Computed values

formula & symmetry & system & observed & method & remark & result \\
\hline
HfZrZn12In2 & I4/mmm & - & - & DFT (PBEsol) & - & density of states N(E) averaged over approximately E$_{F}$ ± 0.4 eV 0.428 states/eV per atom; Voigt–Reuss–Hill shear modulus 30.31 GPa; isotropic Young's modulus in the Voigt–Reuss–Hill (VRH) scheme 81.41 GPa; second-order elastic constant C$_{11}$ 166.8 GPa; second-order elastic constant C$_{12}$ 33.91 GPa; second-order elastic constant C$_{13}$ 69.94 GPa \\
Zn$_{3}$Pd$_{5}$ & Cmmm, #65 & +1.5% equibiaxial strain in (010) & - & DFT (PBEsol) & - & density of states N(E) averaged over approximately E$_{F}$ ± 0.2 eV 0.382 states/eV per atom; energy relative to the unstrained structure 3.846 meV per atom; mean biaxial stress (tension positive) 2.922 GPa \\
A15 SnV$_{3}$ & - & -0.5% equibiaxial strain in (111) & unstrained SnV3 (A15, Pm-3n): band gap 0 eV (a metal, no gap) & r2SCAN-L & - & theoretical bandgap energy 0.00 eV \\
CoGeF$_{4}$ & Pmn2$_{1}$, #31 & - & - & CHGNet 0.3.0 (machine-learned potential) & doubtful: it relaxed to a cell whose proportions differ from the given one's by over 8% & softest optical mode frequency at q = 0 (negative if unstable) 17.26 cm⁻¹ \\
HfBaS$_{3}$ & R-3, #148 & - & - & hybrid DFT (HSE06) & - & average volume per atom 26.7 A^3/atom \\
CaPr2Sc2O7 & I4/mmm & on the lattice of SrPr2Sc2O7 & - & DFT (PBEsol) & - & density of states N(E) averaged over approximately E$_{F}$ ± 0.4 eV 0.937 states/eV per atom; spin polarization near E$_{F}$ 99.93 %; maximum site-projected spin moment 1.888 μB \\
PtPd$_{2}$C$_{2}$ & C2, #5 & -4.5% equibiaxial strain in (010) & - & MS-B86bl & - & theoretical bandgap energy 0.00 eV \\
AlLaOSe$_{2}$ & P4/nmm, #129 & - & - & DFT (r2SCAN) & - & formation energy -2.15 eV per atom \\
CO$_{2}$ & Pnma, #62 & 1 GPa & - & r2SCAN+D3(BJ) & - & softest optical mode frequency at q = 0 (negative if unstable) 53.85 cm⁻¹ \\
CuAg$_{7}$ & P4/mmm, #123 & - & - & DFT (r2SCAN) & - & average volume per atom 16.6 A^3/atom \\
BaSrSbBr & R3m & - & - & DSH & - & theoretical bandgap energy 2.13 eV \\
CH$_{6}$N$_{3}$O$_{4}$Re & P-1, #2 & - & - & HSE06+BSE & - & binding energy of the lowest zero-momentum exciton 2.195 eV; spectral reflectance at 589 nm 8.257 %; refractive index at 589 nm 1.806 \\
AuRb$_{4}$I$_{2}$Cl & P-1, #2 & - & - & PET-OMat-S (machine-learned potential) & - & average volume per atom 47.2 A^3/atom \\
Zn$_{2}$Cd$_{5}$Te$_{7}$ & R3m, #160 & - & - & DFT (r2SCAN) & - & formation energy -0.55 eV per atom \\
C2I4O2Pt2 & C2/c & -1.6% biaxial strain in the (010) plane & - & rev-vdW-DF2 & doubtful & CBM effective mass 2.18 m0 \\
Na2BeSnP2 & P3m1 & - & - & DFT (PBEsol) & without LO-TO splitting & maximum zone-center phonon frequency (no LO-TO splitting) 600 cm⁻¹ \\
SnCs$_{2}$F$_{2}$I$_{4}$ & I4/mmm, #139 & - & - & DFT (r2SCAN) & - & CBM effective mass 0.56 m0 \\
Ni$_{4}$Pt$_{3}$ & Immm, #71 & FM ordering & - & DFT (PBEsol) & - & formation energy -0.08 eV per atom \\
TiLaO$_{3}$ & P3m1, #156 & - & - & DFT (PBEsol) & - & formation energy -2.98 eV per atom \\
Hg$_{2}$Mn$_{2}$MgTe$_{5}$ & Cm, #8 & in the MgCd$_{2}$Hg$_{2}$Te$_{5}$ lattice & - & DFT (r2SCAN) & - & mean NN distance 2.805 Å; mean Mn-site bond distance (CN = 4) 2.787 Å \\
BiTl$_{3}$Te$_{4}$ & I4/mmm, #139 & - & - & TM & - & theoretical bandgap energy 0.00 eV \\
AgCuRb$_{4}$P$_{2}$ & Cm, #8 & - & - & DFT (r2SCAN) & - & average volume per atom 30.3 A^3/atom \\
AlYLaMg & P-43m, #215 & - & - & HSE03 & - & density of states N(E) averaged over approximately E$_{F}$ ± 0.4 eV 0.626 states/eV per atom \\
Hf2ZrSnS8 & P1 & P1 order & - & rev-vdW-DF2 & doubtful & CBM effective mass 0.50 m0 \\